Simulation summary

tetragonal N2ScZr in P4/mmm, single rhodium impurity atom by r2SCAN meta-GGA (remark: it replaces Sc; with a chemical potential of -3.49 eV for the replaced atom) → solution enthalpy referenced to the pure solute element 1.82 eV